| formula | symmetry | system | theory | remark | upper limit of the stable charge-state range [e] |
|---|---|---|---|---|---|
| Al₇BN₈ | Cm, #8 | interstitial Mg atom, an ordered alloy | r²SCAN with HSE06 band edges | a lower state may be missing; the carriers may be the host's own; a further charge may be stable | 2 |
| zinc blende InAs | - | Ir on the In site | r²SCAN+rVV10 with HSE06 band edges | a charge may not be stable; a further charge may be stable; this method missed its lab check | 2 |